At the transition-state theory on RPBE//r2SCAN+rVV10 level, the etch step H(g) → H (on the site's neighbour Ge), with the surface's Ge-Ge parted (the first reaction of H• near the Ge-Ge back bond of (*Ge)2(*GeBr)GeBr) on Br-terminated Ge(100)-(2×1) (one Br per dimer atom) (cell area 1.28 nm²) (remark: r2SCAN+rVV10 missed its lab check on barriers; a lower path may exist; another bond may react more easily; semilocal DFT tends to lower or remove radicals' barriers; the saddle may be that of another motion) shows a log10 of the rate of passage through the TS in s⁻¹ per free site from the gas-phase reactant at 1 Torr and 25 °C of 1.4, a log10 of the rate of passage through the TS in s⁻¹ per free site from the gas-phase reactant at 1 Torr and 250 °C of 3.1 and a log10 of the rate of passage through the TS in s⁻¹ per free site from the gas-phase reactant at 1 Torr and 600 °C of 4.0. According to transition-state theory on RPBE//r2SCAN+rVV10, the ligand transfer O* + COF2 → O-COF* + F*, which hands F to a top Si atom (originally bonded to 4 O) on amorphous SiO$_{2}$ (1.4 free OH per nm²) (1.45 nm² supercell) (remark: not checked against measurements; one patch of a glass that a learned potential made; the site is in a strained three-membered ring; the surface is metastable, as it has a lower form) has a lg(r/s⁻¹) per free surface site at 150 °C, starting from the gas at a pressure of 1 Torr of -17.0, a lg(r/s⁻¹) per free surface site at 250 °C, starting from the gas at a pressure of 1 Torr of -13.5 and a lg(r/s⁻¹) per free surface site at 350 °C, starting from the gas at a pressure of 1 Torr of -11.2. According to transition-state theory on ωB97M-V//r2SCAN+rVV10, the reaction Si2H6(g) → SiH3* + SiH3* (dissociative adsorption; SiH3 goes to the In atom and SiH3 to the P atom) at two bonded surface atoms (bare In and bare P) on clean InP(111)A-2×2 (1.80 nm² cell) (remark: r2SCAN+rVV10 missed its lab check on barriers) has a log rate (base 10, s⁻¹ per free site) with the gas at 1 Torr as the initial state, at 400 °C of -6.8, a log rate (base 10, s⁻¹ per free site) with the gas at 1 Torr as the initial state, at 550 °C of -5.2, a log rate (base 10, s⁻¹ per free site) with the gas at 1 Torr as the initial state, at 700 °C of -4.1, a log10[k(400 °C)/s⁻¹], starting from the adsorbed state of 0.2, a log10[k(550 °C)/s⁻¹], starting from the adsorbed state of 2.3 and a log10[k(700 °C)/s⁻¹], starting from the adsorbed state of 3.8. At the transition-state theory on ωB97M-V//r2SCAN+rVV10 level, the ligand transfer F* + BBr3 → Br* + BFBr2, which hands Br to a top Zr atom (originally bonded to 6 F) on β-ZrF4(-111) (1.80 nm² cell) (remark: r2SCAN+rVV10 missed its lab check on barriers) shows a lg(r/s⁻¹) per free surface site at 150 °C, starting from the gas at a pressure of 1 Torr of 1.1, a lg(r/s⁻¹) per free surface site at 250 °C, starting from the gas at a pressure of 1 Torr of 1.0, a lg(r/s⁻¹) per free surface site at 350 °C, starting from the gas at a pressure of 1 Torr of 1.0, a log10 of the kinetic constant in s⁻¹ for the adsorbed molecule passing over the barrier at 150 °C of 6.6, a log10 of the kinetic constant in s⁻¹ for the adsorbed molecule passing over the barrier at 250 °C of 7.6 and a log10 of the kinetic constant in s⁻¹ for the adsorbed molecule passing over the barrier at 350 °C of 8.3. At the transition-state theory on r2SCAN+rVV10 level, the etch step (*N)(*O)2Si(OH) + H2O(g) → (*N)(*O)Si(OH)2 + *OH (H2O breaking the Si-O back bond) on amorphous Si2N2O with 1.7 NH2, 3.4 OH and 3.4 NH per nm² (at the Si that starts bonded to O at 1.62, O at 1.63, O at 1.63 and N at 1.71 Å, whose 1.63 Å bond breaks, 1.18 nm² cell) (remark: this method missed its lab check on barriers; a higher saddle may lie on the way; its edge-sharing tetrahedra may be unusually reactive; one patch of a glass that a learned potential made; one site of one small amorphous model; the surface is metastable, as it has a lower form) shows a log10 of the rate of passage through the TS in s⁻¹ per free site from the gas-phase reactant at 1 Torr and 250 °C of -4.9, a log10 of the rate of passage through the TS in s⁻¹ per free site from the gas-phase reactant at 1 Torr and 600 °C of -2.1, a log base 10 of the per-second reaction rate constant of the adsorbed species at 25 °C of -14.0, a log base 10 of the per-second reaction rate constant of the adsorbed species at 250 °C of -2.4 and a log base 10 of the per-second reaction rate constant of the adsorbed species at 600 °C of 3.8. At the transition-state theory on HSE06-D3(BJ)//r2SCAN+rVV10 level, the reaction PH3(g) → PH2* + H* (dissociative adsorption) at two bonded surface atoms (bare C and bare C) on otherwise H-passivated C(110) diamond surface (1.07 nm² supercell) (remark: r2SCAN+rVV10 missed its lab check on barriers) shows a log rate (base 10, s⁻¹ per free site) with the gas at 1 Torr as the initial state, at 700 °C of 3.7, a log rate (base 10, s⁻¹ per free site) with the gas at 1 Torr as the initial state, at 900 °C of 3.9, a log rate (base 10, s⁻¹ per free site) with the gas at 1 Torr as the initial state, at 1100 °C of 4.0 and a log10[k(700 °C)/s⁻¹], starting from the adsorbed state of 10.8. At the transition-state theory on r2SCAN+rVV10 level, the ligand transfer F* + CF3COOH → CF3COO* + HF, which hands CF3COO to a top Zn atom (originally bonded to 4 F and 1 O) on fluorinated wurtzite ZnO(10-10), with 11.9 F per nm² (1.34 nm² cell) (remark: this method missed its lab check on barriers; a lower path may exist; the barrier may be largely the molecule's release from another site; the products lie above the transition state; the saddle may be that of another motion; the surface is metastable, as it has a lower form) shows a lg(r/s⁻¹) per free surface site at 250 °C, starting from the gas at a pressure of 1 Torr of 3.9, a lg(r/s⁻¹) per free surface site at 350 °C, starting from the gas at a pressure of 1 Torr of 3.3, a log10 of the kinetic constant in s⁻¹ for the adsorbed molecule passing over the barrier at 150 °C of 5.7, a log10 of the kinetic constant in s⁻¹ for the adsorbed molecule passing over the barrier at 250 °C of 7.0 and a log10 of the kinetic constant in s⁻¹ for the adsorbed molecule passing over the barrier at 350 °C of 7.9. At the transition-state theory on RPBE//r2SCAN+rVV10 level, the etch step H(g) → H (on the site's own Si), with the surface's N-Si parted (the first reaction of H• near the Si-N back bond (to *NH) of (*N)2(*NH)SiF) on F/NH-terminated β-Si$_{3}$N$_{4}$(0001) (6.0 F/nm², 6.0 NH/nm²) (cell area 1.50 nm²) (remark: r2SCAN+rVV10 missed its lab check on barriers; a lower path may exist; another bond may react more easily; semilocal DFT tends to lower or remove radicals' barriers; the saddle may be that of another motion) shows a log10 of the rate of passage through the TS in s⁻¹ per free site from the gas-phase reactant at 1 Torr and 25 °C of -17.3, a log10 of the rate of passage through the TS in s⁻¹ per free site from the gas-phase reactant at 1 Torr and 250 °C of -8.0 and a log10 of the rate of passage through the TS in s⁻¹ per free site from the gas-phase reactant at 1 Torr and 600 °C of -3.1.